compound	symmetry	system	functional	remark	result
β-Ca3Al2N4	-	N-on-Al antisite (N_Al)	DFT-HSE06	-	transition level above valence band (-1/-2) 2.11 eV; transition level below conduction band (-1/-2) 1.64 eV
diamond-cubic Ge	Fd-3m	interstitial Ru, in the growth that favours it most	r²SCAN with HSE06 band edges	further charges may be stable	formation energy with Fermi level at valence band top (charge +3) 4.55 eV; formation energy with Fermi level at valence band top (charge 0) 3.98 eV; formation energy with Fermi level at valence band top (charge -2) 5.33 eV
Ba4Mg(CN2)4F2	P21/c	(100) surface, ending in N over C, from the bulk band edges	DFT-HSE06	-	ionization energy 6.40 eV
ZnTa2O6	Pbcn	Ta-on-Zn antisite (Ta_Zn)	DFT-HSE06	-	transition level above valence band (+3/+1) 4.13 eV; transition level below conduction band (+3/+1) 0.52 eV
BaP10	Cmc21	Ba vacancy (V_Ba)	r²SCAN with HSE06 band edges	further charges may be stable	transition level above valence band (0/-1) 0.17 eV; transition level below conduction band (0/-1) 1.77 eV; transition level above valence band (-1/-2) 0.37 eV; transition level below conduction band (-1/-2) 1.57 eV
Fe2Co13	P-1	(120) surface, ending in Fe2Co13 over Fe2Co13	DFT-r2SCAN	-	work function 5.08 eV
anti-La2O3-type Mg3Sb2	-	N incorporated on the Sb sublattice (N_Sb), at the defect's most favorable μ limit	r²SCAN+rVV10 with HSE06 band edges	-	formation energy with Fermi level in mid gap 1.61 eV
Cu2O	Pn-3m	N on O's site	DFT-HSE06	-	transition level above valence band (+1/0) 0.04 eV; transition level below conduction band (+1/0) 1.99 eV; transition level above valence band (0/-1) 0.62 eV; transition level below conduction band (0/-1) 1.41 eV
PtP2S6	C2	As on S's site, site 4c at 0.24 0.16 0.24, in the growth that favours it most	r²SCAN+rVV10 with HSE06 band edges	-	formation energy with Fermi level at valence band top (charge +1) 0.99 eV; formation energy with Fermi level at valence band top (charge 0) 1.49 eV; formation energy with Fermi level at valence band top (charge -2) 4.81 eV
Sc3AsSe2	Immm	(011) surface, ending in half a plane of Sc over Se, Sc and As	DFT-r2SCAN	-	work function 2.36 eV
stannite Cu2CdSnSe4	-	Li incorporated on the Cd sublattice (Li_Cd)	r²SCAN with HSE06 band edges	-	transition level above valence band (0/-1) 0.04 eV; transition level below conduction band (0/-1) 0.57 eV
Ca2RuO4	Pbca	-	DFT-r2SCAN	-	energy above hull 21 meV/atom; cohesive energy 5.50 eV/atom; density 4.56 g/cm³
InCl3	C2/m	-	r²SCAN+rVV10	-	layer thickness between outermost nuclei 2.89 Å; layer spacing in the crystal 5.92 Å; shortest contact between layers 3.66 Å
Sr4Ta2O9	P63/m	Li incorporated on the Sr sublattice (Li_Sr), 4f site at (1/3, 2/3, 0.14), at the chemical potential limit minimizing the defect formation energy	r²SCAN with HSE06 band edges	further charges may be stable	formation energy with Fermi level at valence band top (charge +1) 1.37 eV; formation energy with Fermi level at valence band top (charge 0) 2.52 eV; formation energy with Fermi level at valence band top (charge -1) 3.62 eV
MgNb2O4 (0 1 1) surface	Pbcm	terminated by a half-occupied layer of Nb, with 2 O, MgNb, 2 O and Nb beneath	DFT-r2SCAN	-	calculated gap at face 0.00 eV
Ba2In2O5	Ima2	pair of Ba_In and In_Ba antisite defects, charge: 0	DFT-r2SCAN	-	energy to exchange two nearby atoms 2.17 eV
BaPdS2	Cmcm	La incorporated on the Ba sublattice (La_Ba), at the defect's most favorable μ limit	r²SCAN+rVV10 with HSE06 band edges	further charges may be stable	formation energy with Fermi level at valence band top (charge +1) -0.21 eV
CuAl3P2Se2	P-4m2	-	DFT-r2SCAN	-	nearest neighbours (Al–P) 2.37 Å; nearest neighbours (Cu–Se) 2.40 Å
In2TeS2 (0 0 1) surface	I41md	terminated by a half-occupied layer of In, with Te beneath	r²SCAN+rVV10	-	work function 5.33 eV
La3BeAlS7	P63	Li incorporated on the Be sublattice (Li_Be)	r²SCAN with HSE06 band edges	-	emission width at 300 K (electron capture at charge 0) 0.48 eV
HfO2	Pca21	Li migration by the interstitial mechanism, polar orthorhombic, charge +1	DFT-r2SCAN	-	migration barrier (along [0 0 1]) 1.15 eV; upper bound on the migration barrier (within the (0 1 0) plane) 1.76 eV; upper bound on the migration barrier (in all three dimensions) 3.03 eV
CrVO4-type InPO4 (1 1 1) surface	-	terminated by a half-occupied layer of In, with O beneath	DFT-r2SCAN	-	outer atoms move out from slab middle (In) -0.84 Å
Cu3PSe4 (0 0 1) surface	I-42m	terminated by a half-occupied layer of Cu, with 2 Se beneath	DFT-r2SCAN	-	outer atoms move out from slab middle (Cu) -1.10 Å
Fe4Ga (1 1 0) surface	I4/m	terminated by a half-occupied layer of Ga, with Fe beneath	DFT-r2SCAN	-	surface energy 2.12 J/m²